Calculations on Mg2K2AsP (P4mm, no. 99) (1 + 1 superlattice) with PBEsol yield a Debye temperature (elastic) of 318.3 K.